First-principles data

When gaseous Ir(CO)(NH3)⁺ (triplet, cation of: ammine(carbonyl)iridium) is calculated with ωB97X-D3(BJ), the Hirshfeld partial charge on iridium is 0.45 e, the Hirshfeld charge of the carbonyl ligand is 0.15 e, the Hirshfeld partial charge of the ammonia ligand is 0.40 e, the Ir Hirshfeld spin population is 1.96, the Hirshfeld spin density on the CO ligand is 0.02 and the NH3 Hirshfeld spin population is 0.02. When gaseous Ir(Me-amd)(CO)⁻ (doublet, rearranged, anion of: carbonyl(N,N'-dimethylacetamidinato)iridium) is calculated with ωB97X-D3(BJ), the Hirshfeld partial charge on iridium is -0.12 e and the Ir Hirshfeld spin population is 1.04. When gaseous IrF3 (name: iridium trifluoride) is calculated with ωB97X-D3(BJ), the Hirshfeld partial charge on iridium is 0.56 e, the least positive Hirshfeld charge at a single F center is -0.19 e, the most positive F net atomic charge by Hirshfeld partitioning is -0.18 e, the Ir Hirshfeld spin population is 1.51, the minimum Hirshfeld spin population on any F atom is 0.08 and the maximum Hirshfeld spin population ρ_s(F) is 0.21. When gaseous Ir(O)H2⁺ (triplet, cation of: dihydridooxoiridium) is calculated with ωB97X-D3(BJ), the Hirshfeld partial charge on iridium is 0.81 e, the Hirshfeld partial charge on oxygen is 0.00 e, the q_Hirshfeld per H atom is 0.10 e, the Ir Hirshfeld spin population is 1.06, the O Hirshfeld spin population is 0.94 and the Hirshfeld spin population on each H atom is 0.00. When gaseous IrCp(OH2)⁻ (quartet, in loosely held pieces, anion of: aqua(cyclopentadienyl)iridium) is calculated with ωB97X-D3(BJ), the Hirshfeld partial charge on iridium is -0.39 e and the Ir Hirshfeld spin population is 2.48. When gaseous IrBr(CO)3⁻ (doublet, anion of: bromotricarbonyliridium) is calculated with ωB97X-D3(BJ), the Hirshfeld partial charge on iridium is -0.11 e, the Hirshfeld partial charge on bromine is -0.40 e, the minimum Hirshfeld charge on a single CO ligand is -0.17 e, the most positive Hirshfeld fragment charge of any coordinated CO is -0.16 e, the Ir Hirshfeld spin population is 0.26 and the Br Hirshfeld spin population is 0.08. We ran ωB97X-D3(BJ) on gaseous Ir(allyl)(CO)3⁻ (doublet, rearranged, anion of: (allyl)tricarbonyliridium) and found that its Hirshfeld partial charge on iridium is -0.10 e and its Ir Hirshfeld spin population is 0.12. When gaseous Ir(allyl)⁺ (doublet, cation of: (allyl)iridium) is calculated with ωB97X-D3(BJ), the Hirshfeld partial charge on iridium is 0.61 e, the allyl Hirshfeld charge is 0.40 e, the Ir Hirshfeld spin population is 1.00 and the Hirshfeld spin population on the allyl ligand is 0.01. We ran ωB97X-D3(BJ) on gaseous IrOF⁻ (doublet, anion of: fluorooxoiridium) and found that its Hirshfeld partial charge on iridium is -0.25 e, its Hirshfeld partial charge on oxygen is -0.40 e, its Hirshfeld partial charge on fluorine is -0.35 e, its Ir Hirshfeld spin population is 0.69, its O Hirshfeld spin population is 0.24 and its F Hirshfeld spin population is 0.06. We ran ωB97X-D3(BJ) on gaseous Ir(PMe3)⁻ (singlet, anion of: (trimethylphosphine)iridium) (remark: a ground state's spin is unsure; more diffuse functions might bind the anion more; the ion is at best metastable) and found that its Hirshfeld partial charge on iridium is -0.79 e and its Hirshfeld charge on the trimethylphosphine ligand is -0.21 e. We ran ωB97X-D3(BJ) on gaseous IrI(CO)2 (name: dicarbonyliodoiridium) and found that its Hirshfeld partial charge on iridium is 0.07 e, its Hirshfeld partial charge on iodine is -0.13 e and its charge per CO ligand (Hirshfeld) is 0.03 e. We ran ωB97X-D3(BJ) on gaseous IrF2(NH2)⁺ (doublet, cation of: amidodifluoroiridium) and found that its Hirshfeld partial charge on iridium is 0.77 e, its q_Hirshfeld per F atom is -0.07 e, its q_Hirshfeld(NH2 ligand) is 0.36 e, its Ir Hirshfeld spin population is 0.81, its Hirshfeld spin population on each F atom is 0.13 and its Hirshfeld N_α − N_β for the amido ligand is -0.07.